Within r2SCAN+rVV10, V5Ru2Os (space group I4/mmm, tetragonal) is found to have a G of 124 GPa and a Young modulus of 323 GPa.